We ran HSE06 on an O vacancy with 2 N in place of 2 O beside it near the interface of amorphous Al2O3 on amorphous InGaZnO4 (0.7 Å into the amorphous InGaZnO4 from interface 2) (remark: one site in one model; one charge is only metastable; the glass itself may hold the carrier; includes a wider rearrangement of the stack; an unsure charge correction; this method missed its lab check) and found that its ε(+3/+2) − E_VBM, a-InGaZnO4 is 2.63 eV. We ran r2SCAN on an O atom (bonded to 1 Ga and 3 Zn; 3.05 Å from the defect) at interstitial H (charge +1; as a hydroxyl; nearest metals Zn at 2.3 Å, Ga at 2.4 Å, Ga at 2.8 Å, Zn at 3.0 Å and Zn at 3.1 Å) in amorphous Ga-Zn mixed oxide with a molar Ga-to-Zn ratio of 1:2 (remark: not checked against measurements; a learned potential made the glass; includes a lasting rearrangement of the glass; without the cell's charged background, about 0.2 eV higher per unit of positive charge; with the core hole its sign may differ) and found that its initial-state contribution to the O 1s binding energy shift from the average over O atoms in the defect-free film is -0.06 eV and its initial-state O 1s core-level binding energy shift relative to the same atom in the defect-free structure is 0.04 eV. When a 6-atom W cluster on TiN(111), with a full layer of O in the places of the next N, and H on one O in three (most stable configuration found, no reaction with the surface) is calculated with r2SCAN+rVV10 (remark: this method missed its lab check; a larger cell may hold a lower, longer shape; rests on an intact structure that is metastable against reacting with the surface; an idealized termination), the average adatom–adatom binding energy per atom of the cluster, isolated-adatom reference (positive = attractive) is 2.60 eV, the energy cost of splitting off one atom as an isolated adatom is 4.08 eV, the energy per atom above the bulk-metal reference is 3.23 eV, the average binding energy per atom of the supported cluster, free-atom reference (positive = bound) is 5.12 eV, the binding energy relative to separate adsorbed clusters of 4 and 2 atoms (positive if bound) is 6.64 eV and the binding energy relative to separate adsorbed clusters of 3 and 3 atoms (positive if bound) is 7.08 eV. We ran rev-vdW-DF2//r2SCAN+rVV10 on the reaction [C2H3O2]* + WF6 → F* + [C2H3O2]WF5 at a full inhibitor layer of acetic acid (bound by AcOH + NH2* → C2H3O2* + NH3; 4.3 per nm²) on amorphous Si3N4 with 4.3 NH2 and 4.3 NH per nm² (1.16 nm² cell) (remark: not checked against measurements; its edge-sharing tetrahedra may be unusually reactive; one patch of a glass that a learned potential made; the by-product is still bonded; the slab has a lower form) and found that its E(intermediate with bound byproduct) − E(separated reactants) is 0.91 eV. We ran harmonic transition-state theory on rev-vdW-DF2 on the reaction AlI3* → AlI2* + I* on Al/Co-terminated CoAl(110) (remark: this method missed its lab check on barriers; an adsorbate has partly split; it probably has a faster way to split) and found that its log10(kf/s⁻¹) at 200 °C is 11.1, its log10(kf/s⁻¹) at 300 °C is 11.3 and its log10(kf/s⁻¹) at 400 °C is 11.5. We ran r2SCAN on an O atom (bonded to 1 In, 1 Ga and 1 Zn; to 2 In and 1 Ga without the defect; 2.01 Å from the defect) at an O vacancy holding one H (charge +1; as H on metal; the missing O was bonded to 2 In and 1 Zn; nearest metals Zn at 2.1 Å, In at 2.1 Å, In at 2.1 Å, Ga at 3.0 Å and Zn at 3.5 Å) in amorphous InGaZnO4 quenched at 3 K/ps (remark: not checked against measurements; a learned potential made the glass; without the cell's charged background, about 0.2 eV higher per unit of positive charge; with the core hole its sign may differ) and found that its initial-state contribution to the O 1s binding energy shift from the average over O atoms in the defect-free film is 0.21 eV and its initial-state O 1s core-level binding energy shift relative to the same atom in the defect-free structure is 0.33 eV. We ran HSE06 on a Hf dopant on a La site in hexagonal lanthanum oxide (lowest-energy configuration for each charge state) (remark: not checked against measurements) and found that its change in charged-state formation energy at EF = VBM, q = +1, hydrostatic ΔV/V = -1.5% is -13 meV, its change in charged-state formation energy at EF = VBM, q = +1, hydrostatic ΔV/V = +1.5% is -7 meV, its E_form(ε_biax = -2%) − E_form(ε_biax = 0), (001) plane, q = +1, EF = EV is -286 meV, its E_form(ε_biax = +2%) − E_form(ε_biax = 0), (001) plane, q = +1, EF = EV is 268 meV, its change in defect formation energy at -1% strain under uniaxial stress along [100] for charge state +1, most favorable orientation, Fermi level at the VBM is 0 meV and its change in defect formation energy at +1% strain under uniaxial stress along [100] for charge state +1, most favorable orientation, Fermi level at the VBM is 25 meV. When the gas-phase abstraction Ir(MeCp)(cod) + OH → Ir(cyclo[C(CH2)CHCHCHCH])(cod) + H2O (cod: 1,5-cyclooctadiene) is calculated with ωB97M-V//ωB97X-D3(BJ) (remark: this method missed its lab check on activation energies), the enthalpy barrier at 298 K with respect to the free reactants on the doublet potential energy surface is -15.1 kJ mol⁻¹.